DFT results

the reaction Ru(CH2CHCH2)2(cod)* + O* → Ru(CH2CHCH2)(cod)* + CH2CHCH2O* on Ru(0001) (cod: 1,5-cyclooctadiene) was studied in rev-vdW-DF2 (remark: this method missed its lab check; only an estimate, as no saddle converged), where its activation barrier with respect to the separately adsorbed reactants equals 1.43 eV.
the step from cyclo[CCHCH(O)CHCHCH]* and O* (initial state) to cyclo[CCCH(O)CHCHCH]* and OH* (final state) on the Mo(110) facet was studied in r²SCAN+rVV10//rev-vdW-DF2 (remark: the same calculation in rev-vdW-DF2 missed its lab check), where its activation barrier with respect to the separately adsorbed reactants equals 1.99 eV.
the surface reaction CH3(ads) + O(ads) → CH2(ads) + OH(ads) on Ir(111) was studied in rev-vdW-DF2 (remark: this method missed its lab check), where its activation barrier with respect to the separately adsorbed reactants equals 1.38 eV.
Within rev-vdW-DF2, the reaction Rh(C2H4)2(Cp)* + H* → Rh(C2H4)2* + CpH* on Rh(111) (remark: this method missed its lab check; only an estimate, as no saddle converged) is found to have an activation barrier with respect to the separately adsorbed reactants of 0.90 eV.
Within r²SCAN+rVV10//rev-vdW-DF2, the reaction SiF* + H* → HF* + Si* on Si-terminated hexagonal MoSi2(10-11) (remark: the same calculation in rev-vdW-DF2 missed its lab check) is found to have an activation barrier with respect to the separately adsorbed reactants of 2.23 eV.
Within RPBE//rev-vdW-DF2, AlF + H → Al + HF (all species adsorbed on Al-terminated Al3Ta(110)) (remark: a lower path, on which other bonds change too, may exist) is found to have an activation barrier with respect to the separately adsorbed reactants of 1.61 eV.
Within RPBE//rev-vdW-DF2, the reaction AlH(CH3)2Br* + ScBr2* → AlH(CH3)Br* + Sc(CH3)Br2* on the Al/Sc-terminated Al3Sc(111) surface (remark: the saddle is only one stage's, and another may be higher; DFT didn't follow the whole path) is found to have an activation barrier with respect to the separately adsorbed reactants of 0.90 eV.
Within rev-vdW-DF2, HCl_ads + O_ads → OH_ads + Cl_ads on nickel-terminated δ-Ni2Si(100) (lattice constants b < a < c) (remark: this method missed its lab check) is found to have an activation barrier with respect to the separately adsorbed reactants of 0.21 eV.
the surface reaction SiH4* + F* → SiH3* + HF* on the Si-terminated NbSi2(10-12) surface was studied in rev-vdW-DF2 (remark: this method missed its lab check), where its activation barrier with respect to the separately adsorbed reactants equals 1.56 eV.
the reaction Mo((CH3)3CN)2(N(CH3)2)N* + H* → Mo((CH3)3CN)2N* + HN(CH3)2* on Mo/N-terminated β-Mo2N(001) was studied in RPBE//rev-vdW-DF2 (remark: the program warned about an electronic state), where its activation barrier with respect to the separately adsorbed reactants equals 1.40 eV.
Within RPBE//rev-vdW-DF2, the reaction SiCH3* + H* → CH4* + Si* on Si-terminated MnP-type RhSi(011) (axes b < a < c) is found to have an activation barrier with respect to the separately adsorbed reactants of 1.93 eV.
the reaction Si2H6* + Cl* → SiH3SiH2* + HCl* on Si-terminated ZrSi2(021) (axes c < a < b) was studied in r²SCAN+rVV10//rev-vdW-DF2 (remark: the same calculation in rev-vdW-DF2 missed its lab check; a pose with a barely broken bond is lower), where its activation barrier with respect to the separately adsorbed reactants equals 1.61 eV.